- Ba2O6ScTi (Fm-3m), at the lattice parameters of Ba2ScSnO6: OFR2 density of states within about 0.2 eV of the Fermi level 0.677 states/eV per atom